Computed values

compound  case  theory  remark  result
amorphous In-Zn oxide (In:Zn = 2:1)  In atom (bonded to 5 O and 1 H; to 6 O without the defect; 2.08 Å from the defect) at an O vacancy holding one H (charge +1; as H on metal; the missing O was bonded to 3 In and 1 Zn; nearest metals In at 2.0 Å, Zn at 2.2 Å, In at 2.2 Å, In at 2.7 Å and Zn at 3.3 Å)  LAK on r2SCAN geometries  such values missed their lab check, which had only other elements; a learned potential made the glass  ¹¹⁵In quadrupole coupling C_Q (eQV_zz/h) 147 MHz
a-In–Ga–Zn–O with cation ratio In:Ga:Zn = 3:2:1  In atom (bonded to 6 O; 3.91 Å from the defect) at an O vacancy holding one H (charge -1; as H on metal; the missing O was bonded to 2 In and 1 Ga; nearest metals Ga at 1.9 Å, In at 2.3 Å, In at 2.3 Å, In at 3.3 Å and In at 3.5 Å)  LAK on r2SCAN geometries  such values missed their lab check, which had only other elements; a learned potential made the glass; it may ionize in a larger cell; metals trap two of the electrons, and in HSE06 such forms are almost never as stable as charge +1; the sign means little, as η is near 1  ¹¹⁵In quadrupole coupling C_Q (eQV_zz/h) -82 MHz
In-Ga-O in the amorphous phase (In:Ga at. ratio 2:1)  In atom (bonded to 5 O at 2.05 to 2.24 Å), quenched sample no. 5, free of defects  r2SCAN with semicore states  such values missed their lab check, which had only other elements; a learned potential made the glass  ¹¹⁵In quadrupole coupling C_Q (eQV_zz/h) 337 MHz
In-Ga-O in the amorphous phase (In:Ga at. ratio 3:1)  In atom (bonded to 5 O; 3.63 Å from the defect) at interstitial H (charge +1; as a hydroxyl; nearest metals In at 2.6 Å, Ga at 2.6 Å, Ga at 2.7 Å, In at 2.9 Å and In at 2.9 Å)  r2SCAN meta-GGA  such values missed their lab check, which had only other elements; a learned potential made the glass; the sign means little, as η is near 1  ¹¹⁵In quadrupole coupling C_Q (eQV_zz/h) -263 MHz; electric field gradient asymmetry parameter 0.90
In-Zn-O in the amorphous phase (In:Zn at. ratio 5:1)  In atom (bonded to 4 O and 1 H; to 5 O without the defect; 2.17 Å from the defect) at interstitial H (charge -1; as H on metal; nearest metals Zn at 1.7 Å, In at 2.2 Å, In at 2.4 Å, Zn at 3.1 Å and In at 3.1 Å)  HSE06 on r2SCAN geometries  such values missed their lab check, which had only other elements; a learned potential made the glass; usually not the lowest form at this charge; includes a lasting rearrangement of the glass  ¹¹⁵In quadrupole coupling C_Q (eQV_zz/h) 201 MHz
amorphous In2O3 (a-In2O3)  In atom (bonded to 4 O at 2.08 to 2.13 Å), quenched sample no. 7, free of defects  LAK on r2SCAN geometries  such values missed their lab check, which had only other elements; a learned potential made the glass  ¹¹⁵In quadrupole coupling C_Q (eQV_zz/h) 296 MHz
a-In–Ga–Zn–O with cation ratio In:Ga:Zn = 3:1:1  In atom (bonded to 5 O; 3.42 Å from the defect) at an O vacancy with one H 2.1 Å away (charge -1; as H on metal; the missing O was bonded to 1 In and 3 Zn; the metals nearest to the vacant site are Zn at 1.6 Å, Zn at 1.9 Å, In at 2.0 Å, Zn at 2.7 Å and Zn at 3.3 Å)  LAK on r2SCAN geometries  such values missed their lab check, which had only other elements; a learned potential made the glass; it may ionize in a larger cell; metals trap two of the electrons, and in HSE06 such forms are almost never as stable as charge +1; the sign means little, as η is near 1  ¹¹⁵In quadrupole coupling C_Q (eQV_zz/h) 274 MHz
a-In–Ga–Zn–O with cation ratio In:Ga:Zn = 10:1:1  In atom (bonded to 5 O; 3.11 Å from the defect) at an O vacancy with one H 2.1 Å away (charge -1; as H on metal; the missing O was bonded to 3 In and 1 Zn; the metals nearest to the vacant site are In at 1.6 Å, In at 1.8 Å, Zn at 2.4 Å, In at 2.8 Å and In at 3.5 Å)  LAK on r2SCAN geometries  such values missed their lab check, which had only other elements; a learned potential made the glass; it may ionize in a larger cell; metals trap two of the electrons, and in HSE06 such forms are almost never as stable as charge +1  ¹¹⁵In quadrupole coupling C_Q (eQV_zz/h) 309 MHz